Simulation summary

Task: estimate the r2SCAN+rVV10 result for the band of the twist of NH2 bonded to Ru and Si (mixed with the wag of NH2 bonded to Ru and Si; one mode per cell) at the reacting site after the step Ru(chd)(CO)3 → Ru(chd)(CO)2* + CO (chd = 1,3-cyclohexadiene) on β-Si3N4(0001) with 6.0 NH2 and 6.0 NH per nm² (1.5 nm² cell) (remark: not checked against measurements; the product may have lower forms).
Answer: IR band intensity per simulation cell (electric field along the surface normal) 16 km/mol

Task: estimate the GGA-PBEsol result for the band of the rock of CH3 bonded to C (mixed with the wag of CH2 bonded to C and Mo; the lower in wavenumber of 2 such; one mode per cell) at the reacting site after the step O-MoCl4* + BEt3 → O-MoEtCl3* + BEt2Cl (earlier: MoCl5 binds at O-H and loses Cl as HCl) on OH-terminated α-cristobalite SiO2(101) with 4.9 single Si-OH groups per nm² (1.6 nm² surface cell) (remark: not checked against measurements; the product may have lower forms).
Answer: IR band intensity per simulation cell (electric field along the surface normal) 6.2 km/mol

Task: estimate the GGA-PBEsol result for the band of the antisymmetric Hf-O stretch of OH bonded to two Hf (mixed with the bend of OH bonded to two Hf; one mode per cell) at the reacting site after the step O-H* + (O)2HfCl2* → (O)3HfCl* + HCl (earlier: HfCl4 binds at O-H and loses Cl as HCl, then the grafted group loses Cl as HCl to another O-H; one surface proton had also moved) on hydroxylated monoclinic HfO2(001), with 7.6 bridging OH per nm² (1.1 nm² cell) (remark: not checked against measurements; the product may have lower forms; less sure, as it couples to atoms that were held).
Answer: IR band intensity per simulation cell (electric field along the surface normal) 4.1 km/mol

Task: estimate the GGA-PBEsol result for the band of the skeletal bend at CH bonded to two C and Ru (mixed with the antisymmetric Ru-C stretch of CH bonded to two C and Ru; skeletal bend at C bonded to two C, Ir and Ru; the lower in wavenumber of 2 such; 4 modes per cell) at the reacting site after the step RuCp2 → C10H9Ru* + H* (RuCp2 dissociates at a C-H bond of a ring) on Ir(111) + 1/4 ML O (fcc hollows, 2×2) (1.0 nm² surface cell) (remark: not checked against measurements; the product may have lower forms).
Answer: IR band intensity per simulation cell (electric field along the surface normal) 2.2 km/mol

Task: estimate the rev-vdW-DF2 result for the band of the torsion of OH bonded to Sn (one mode per cell) at the reacting site after the step O-SnMe3* + H2O → O-SnMe2(OH)* + CH4 (earlier: SnMe4 binds at O-H and loses Me as CH4) on amorphous InGaZnO4 surface carrying 6.9 × 10¹⁴ OH/cm² (1.2 nm² surface cell) (remark: not checked against measurements; one small patch, and a learned potential made the glass; the product may have lower forms; less sure, as it couples to atoms that were held).
Answer: IR band intensity per simulation cell (electric field along the surface normal) 6.2 km/mol

Q: What does r2SCAN+rVV10 give for the band of the bend of SiH bonded to Ge and two Si (2 modes per cell) beside the reacting site before the step B2H6(g) → BH3* + BH3(g) (at two bonded surface atoms (bare Ge and bare Ge)) on H-terminated Si(110) (apart from the reaction site) (1.3 nm² surface cell) (remark: not checked against measurements)?
A: The IR band intensity per simulation cell (electric field along the surface normal) is 1.3 km/mol.

Q: What does r2SCAN+rVV10 give for the band of the C-H stretch of CH3 bonded to N (the highest in wavenumber of 3 such; 2 modes per cell) at the reacting site after the step SiMe3* → SiMe2* + Me* (earlier: SiMe3(NMe2) dissociates at its bond to NMe2) on clean Ru(0001) (1.0 nm² surface cell) (remark: not checked against measurements; the product may have lower forms)?
A: The IR band intensity per simulation cell (electric field along the surface normal) is 44 km/mol.

Task: estimate the r2SCAN+rVV10 result for the band of the symmetric Mo-C stretch of CH bonded to two C and two Mo (mixed with the Mo-C stretch of CH bonded to two C and Mo; skeletal bend at CH bonded to two C and two Mo; one mode per cell) at the reacting site after the step RuCp2 → Ru(C5H5)* + C5H5* on clean Mo(110) (1.1 nm² surface cell) (remark: not checked against measurements; the product may have lower forms).
Answer: IR band intensity per simulation cell (electric field along the surface normal) 0.1 km/mol

Task: estimate the rev-vdW-DF2 result for the band of the symmetric Si-Cl stretch of Cl bonded to Si (mixed with the motion of the slab's own bonds; one mode per cell) at the reacting site after the step O-H* + SiCl4 → O-SiCl3* + HCl on α-Al2O3(0001) (hydroxylated, bridging OH: 15.3 nm⁻²) (1.4 nm² surface cell) (remark: not checked against measurements; the product may have lower forms; less sure, as it couples to atoms that were held).
Answer: IR band intensity per simulation cell (electric field along the surface normal) 32 km/mol

Q: What does GGA-PBEsol give for the band of the rock of NH2 bonded to Ga (mixed with the wag of NH2 bonded to Ga and Hf; twist of NH2 bonded to Ga and Hf; the higher in wavenumber of 2 such; one mode per cell) at the reacting site after the step N-H* + HfCl4 → N-HfCl3* + HCl on GaN(10-10), with one NH2 on each top Ga and one H on each top N (1.0 nm² cell) (remark: not checked against measurements; the product may have lower forms)?
A: The IR band intensity per simulation cell (electric field along the surface normal) is 0.0 km/mol.

Q: What does GGA-PBEsol give for the band of the rock of CH3 bonded to Al (mixed with the Al-C stretch of CH3 bonded to Al; 2 modes per cell) at the reacting site before the step Cl* + AlMe2* → AlMe2Cl (earlier: AlMe2Cl monomer dissociates at its bond to Cl) on clean Rh(111) (1.0 nm² surface cell) (remark: not checked against measurements)?
A: The IR band intensity per simulation cell (electric field along the surface normal) is 1.8 km/mol.

Q: What does GGA-PBEsol give for the band of the bend of SiH bonded to Ge and two Si (mixed with the bend of SiH bonded to three Si; 2 modes per cell) at the reacting site before the step H* + H* → H2(g) (at the two atoms of one dimer (Si-H and Si-H)) on otherwise clean Si0.75Ge0.25(001)-2×1 (2.4 nm² surface cell) (remark: not checked against measurements; rough, from few k-points)?
A: The IR band intensity per simulation cell (sum over both field directions parallel to the surface) is 280 km/mol.

Task: estimate the rev-vdW-DF2 result for the band of the Mo-O stretch of O bonded to Mo and three Ti (mixed with the symmetric Ti-O stretch of O bonded to Mo and three Ti; one mode per cell) at the reacting site after the step O-H* + MoO2Cl2 → O-MoO2Cl* + HCl on TiN(111), with a full layer of O in the places of the next N, and H on one O in three (0.9 nm² cell) (remark: not checked against measurements; an idealized termination; the product may have lower forms).
Answer: IR band intensity per simulation cell (electric field along the surface normal) 0.7 km/mol

Task: estimate the GGA-PBEsol result for the band of the Al-O stretch of O bonded to Al and Mo (mixed with the antisymmetric Al-O stretch of O bonded to three Al; one mode per cell) at the reacting site after the step MoO2Cl2 → MoOCl2* + O* on clean Al(111) (1.1 nm² surface cell) (remark: not checked against measurements; the product may have lower forms).
Answer: IR band intensity per simulation cell (electric field along the surface normal) 0.0 km/mol